First-principles data

1. bilayer of WSiGeN4 (N-Si-N-W-N-Ge-N from the bottom) on MoSi2N4 in AbBcBbA BaAcAaB stacking, stacking notation starts at the bottom, capitals mark anions, common in-plane lattice imposed on the layers: r2SCAN+rVV10 (remark: not checked against measurements) E$_{VBM}$(Γ) − E$_{vac}$ (top side) -5.684 eV, layer-projected weight of the valence band maximum (VBM) on layer 1 from the bottom 4 %, layer-projected weight of the valence band maximum (VBM) on layer 2 from the bottom 96 %, E$_{CBM}$ at K w.r.t. the vacuum above the top surface -4.236 eV, contribution of layer 1 from the bottom to the conduction band minimum 100 %, contribution of layer 2 from the bottom to the conduction band minimum 0.00 %
2. an α-In2Se3-type monolayer of Al2S2Se (S-Al-Se-Al-S from the bottom), relaxed from a polar start, fourfold metal below and sixfold above: HSE06 on r2SCAN+rVV10 geometries (remark: not checked against measurements; another form is lower than the polar one) E$_{VBM}$(Γ) − E$_{vac}$ (top side) -7.235 eV, E$_{CBM}$ at M w.r.t. the vacuum above the top surface -5.044 eV
3. bilayer of WSiGeN4 (N-Ge-N-W-N-Si-N from the bottom) on WSi2N4 in AbBcBbA CbBaBbC stacking, stacking notation starts at the bottom, capitals mark anions, common in-plane lattice imposed on the layers: optB86b-vdW (remark: not checked against measurements) valence band edge referenced to the upper vacuum level -4.708 eV, conduction band minimum relative to the top vacuum level -3.363 eV
4. a bilayer of GaSe-type GaInS2 (S-In-Ga-S from the bottom) on ZrS2 in AbC AbbA stacking, sites lettered from the bottom, anions in capitals, strained to a common lattice: r2SCAN+rVV10 (remark: not checked against measurements) VB maximum position w.r.t. the vacuum above the slab (at 0.24 of the Γ→K segment) -6.259 eV, layer-projected weight of the valence band maximum (VBM) on layer 1 from the bottom 28 %, layer-projected weight of the valence band maximum (VBM) on layer 2 from the bottom 72 %, E$_{CBM}$ at M w.r.t. the vacuum above the top surface -4.845 eV, contribution of layer 1 from the bottom to the conduction band minimum 99 %, contribution of layer 2 from the bottom to the conduction band minimum 1 %
5. a CuInP2S6-type monolayer of CuAlP2Se6, relaxed from a polar start, dipole pointing up: DFT-PBEsol (remark: not checked against measurements; another form is lower than the polar one) valence band edge referenced to the upper vacuum level -5.299 eV, conduction band minimum relative to the top vacuum level -3.904 eV
6. antiparallel bilayer of Bi2Se3 in AbCaB CbAcB stacking, stacking order: bottom → top, anions: uppercase: optB86b-vdW (remark: not checked against measurements) valence band edge referenced to the upper vacuum level -5.756 eV, conduction band minimum relative to the top vacuum level -5.177 eV
7. a bilayer of PtSSe (Se-Pt-S from the bottom) on PtSe2 in AbC AbC stacking, sites lettered from the bottom, anions in capitals, strained to a common lattice: r2SCAN+rVV10 (remark: not checked against measurements) VB maximum position w.r.t. the vacuum above the slab (at 0.24 of the Γ→K segment) -6.189 eV, layer-projected weight of the valence band maximum (VBM) on layer 1 from the bottom 56 %, layer-projected weight of the valence band maximum (VBM) on layer 2 from the bottom 44 %, CBM energy vs. the upper vacuum level (at 0.50 of Γ→M) -5.228 eV, contribution of layer 1 from the bottom to the conduction band minimum 54 %, contribution of layer 2 from the bottom to the conduction band minimum 46 %
8. ZrSSe (Se-Zr-S from the top) on ZrS$_2$ in the AbC BcA stacking, stacking notation starts at the bottom, capitals mark anions, common in-plane lattice imposed on the layers: r2SCAN+rVV10 (remark: not checked against measurements) E$_{VBM}$(Γ) − E$_{vac}$ (top side) -6.193 eV, layer-projected weight of the valence band maximum (VBM) on layer 1 from the bottom 0.00 %, layer-projected weight of the valence band maximum (VBM) on layer 2 from the bottom 100 %, E$_{CBM}$ at M w.r.t. the vacuum above the top surface -5.404 eV, contribution of layer 1 from the bottom to the conduction band minimum 62 %, contribution of layer 2 from the bottom to the conduction band minimum 38 %
9. bilayer of BiTeI (I-Bi-Te from the bottom) on BiTeI (Te-Bi-I from the bottom) in AbC BcA stacking, stacking order: bottom → top, anions: uppercase: DFT (LDA) (remark: not checked against measurements) valence band edge referenced to the upper vacuum level -5.627 eV, conduction band minimum relative to the top vacuum level -4.309 eV
10. bilayer of GaSe-type GaInSe2 (Se-Ga-In-Se from the bottom) on ZrSe2 in AbC AbbA stacking, stacking notation starts at the bottom, capitals mark anions, common in-plane lattice imposed on the layers: rev-vdW-DF2 (remark: not checked against measurements) valence band edge referenced to the upper vacuum level -6.095 eV, conduction band minimum relative to the top vacuum level -5.525 eV
11. bilayer of GaSe-type GaInSe2 (Se-Ga-In-Se from the bottom) on SnSe2 in AbC AccA stacking, stacking notation starts at the bottom, capitals mark anions, common in-plane lattice imposed on the layers: rev-vdW-DF2 with spin-orbit coupling (remark: not checked against measurements) VB maximum position w.r.t. the vacuum above the slab (at 0.21 of the Γ→K segment) -6.041 eV, layer-projected weight of the valence band maximum (VBM) on layer 1 from the bottom 22 %, layer-projected weight of the valence band maximum (VBM) on layer 2 from the bottom 78 %, E$_{CBM}$ at M w.r.t. the vacuum above the top surface -5.578 eV, contribution of layer 1 from the bottom to the conduction band minimum 95 %, contribution of layer 2 from the bottom to the conduction band minimum 5 %
12. a parallel bilayer of GaS in AbbA BccB stacking, at -2% biaxial strain, sites lettered from the bottom, anions in capitals: r2SCAN+rVV10 (remark: not checked against measurements) VB maximum position w.r.t. the vacuum above the slab (at 0.20 of the Γ→K segment) -6.338 eV, layer-projected weight of the valence band maximum (VBM) on layer 1 from the bottom 49 %, layer-projected weight of the valence band maximum (VBM) on layer 2 from the bottom 51 %, E$_{CBM}$ at M w.r.t. the vacuum above the top surface -3.762 eV, contribution of layer 1 from the bottom to the conduction band minimum 49 %, contribution of layer 2 from the bottom to the conduction band minimum 51 %
13. a bilayer of ZrSSe (Se-Zr-S from the bottom) on ZrSe2 in AbC AcB stacking, sites lettered from the bottom, anions in capitals, strained to a common lattice: rev-vdW-DF2 (remark: not checked against measurements) valence band edge referenced to the upper vacuum level -5.553 eV, conduction band minimum relative to the top vacuum level -5.298 eV
14. bilayer of GaSe-type Ga2SSe (S-Ga-Ga-Se from the bottom) on PtSe2 in AbC BaaB stacking, stacking notation starts at the bottom, capitals mark anions, common in-plane lattice imposed on the layers: HSE06 on r2SCAN+rVV10 geometries (remark: not checked against measurements) valence band maximum at 0.22 of the way from Γ to M relative to the upper vacuum level -5.798 eV, layer-projected weight of the valence band maximum (VBM) on layer 1 from the bottom 69 %, layer-projected weight of the valence band maximum (VBM) on layer 2 from the bottom 31 %, CBM energy vs. the upper vacuum level (at 0.44 of Γ→M) -3.859 eV, contribution of layer 1 from the bottom to the conduction band minimum 97 %, contribution of layer 2 from the bottom to the conduction band minimum 3 %
15. an NbOI2-type monolayer of NbOCl2, at +4% strain along the halogen-bridged axis with the other axis held, relaxed from a polar start: PBEsol with spin-orbit coupling (remark: not checked against measurements) valence band maximum relative to the vacuum above (at X) -5.849 eV, E$_{CBM}$ at Y w.r.t. the vacuum above the top surface -5.189 eV
16. PtSSe (S/Pt/Se, bottom to top) atop monolayer PtS$_2$, AbC BaC stacking, stacking notation starts at the bottom, capitals mark anions, common in-plane lattice imposed on the layers: DFT (LDA) (remark: not checked against measurements) valence band edge referenced to the upper vacuum level -5.170 eV, conduction band minimum relative to the top vacuum level -4.477 eV
17. PtSSe (S/Pt/Se, bottom to top) atop monolayer HfS$_2$, AbC AcB stacking, stacking notation starts at the bottom, capitals mark anions, common in-plane lattice imposed on the layers: HSE06 on r2SCAN+rVV10 geometries (remark: not checked against measurements) VB maximum position w.r.t. the vacuum above the slab (at 0.24 of the Γ→K segment) -5.972 eV, layer-projected weight of the valence band maximum (VBM) on layer 1 from the bottom 20 %, layer-projected weight of the valence band maximum (VBM) on layer 2 from the bottom 80 %, E$_{CBM}$ at M w.r.t. the vacuum above the top surface -4.246 eV, contribution of layer 1 from the bottom to the conduction band minimum 99 %, contribution of layer 2 from the bottom to the conduction band minimum 1 %
18. an SnS-type monolayer of Pb2SSe (Pb and S above, Pb and Se below), relaxed from a polar start: r2SCAN+rVV10 (remark: not checked against measurements) minus the ionization energy referenced to the upper vacuum level, with the VBM 0.84 of the way from Γ toward X -4.511 eV, conduction band minimum relative to the vacuum above (at 0.84 of the way from Γ to X) -2.699 eV
19. ZrSSe (Se/Zr/S, bottom to top) atop monolayer SnSe$_2$, AbC BaC stacking, stacking notation starts at the bottom, capitals mark anions, common in-plane lattice imposed on the layers: HSE06 on r2SCAN+rVV10 geometries (remark: not checked against measurements) valence band maximum at 0.22 of the way from Γ to M relative to the upper vacuum level -6.409 eV, layer-projected weight of the valence band maximum (VBM) on layer 1 from the bottom 99 %, layer-projected weight of the valence band maximum (VBM) on layer 2 from the bottom 1 %, E$_{CBM}$ at M w.r.t. the vacuum above the top surface -4.996 eV, contribution of layer 1 from the bottom to the conduction band minimum 99 %, contribution of layer 2 from the bottom to the conduction band minimum 1 %
20. bilayer of H-WSeTe (Te-W-Se from the bottom) on H-WSeTe (Se-W-Te from the bottom) in AbA BcB stacking, stacking order: bottom → top, anions: uppercase: rev-vdW-DF2 with spin-orbit coupling (remark: not checked against measurements) valence-band maximum (VBM) at K vs. vacuum above the slab -5.261 eV, layer-projected weight of the valence band maximum (VBM) on layer 1 from the bottom 3 %, layer-projected weight of the valence band maximum (VBM) on layer 2 from the bottom 97 %, energy of the conduction band bottom at 0.58 of the Γ-to-K line with the top-side vacuum level set to zero -4.333 eV, contribution of layer 1 from the bottom to the conduction band minimum 61 %, contribution of layer 2 from the bottom to the conduction band minimum 39 %
21. bilayer of GaSe-type Ga2SSe (S-Ga-Ga-Se from the bottom) in AbbA BaaB stacking, stacking order: bottom → top, anions: uppercase: DFT (LDA) (remark: not checked against measurements) valence band edge referenced to the upper vacuum level -5.639 eV, conduction band minimum relative to the top vacuum level -3.939 eV
22. GaSe-prototype InS (one layer) over a polar α-In$_2$Se$_3$-prototype In$_2$S$_3$ monolayer, GaSe-type InS on the polar layer's sixfold side, polar-layer dipole pointing away from it, 1×1 on 1×1, polar layer strained to fit: optB86b-vdW (remark: not checked against measurements) valence band edge referenced to the upper vacuum level -6.430 eV, conduction band minimum relative to the top vacuum level -5.818 eV
23. SnSSe (Se-Sn-S from the top) on HfSe$_2$ in the AbC BcA stacking, stacking notation starts at the bottom, capitals mark anions, common in-plane lattice imposed on the layers: DFT (LDA) (remark: not checked against measurements; rough, as the gap is nearly or fully closed) valence band edge referenced to the upper vacuum level -5.454 eV, conduction band minimum relative to the top vacuum level -5.371 eV
24. a parallel bilayer of MgCl2 on GaS in AbbA CaB stacking, sites lettered from the bottom, anions in capitals, strained to a common lattice: rev-vdW-DF2 with spin-orbit coupling (remark: not checked against measurements) VB maximum position w.r.t. the vacuum above the slab (at 0.27 of the Γ→K segment) -6.293 eV, layer-projected weight of the valence band maximum (VBM) on layer 1 from the bottom 97 %, layer-projected weight of the valence band maximum (VBM) on layer 2 from the bottom 3 %, E$_{CBM}$ at Γ w.r.t. the vacuum above the top surface -3.908 eV, contribution of layer 1 from the bottom to the conduction band minimum 98 %, contribution of layer 2 from the bottom to the conduction band minimum 2 %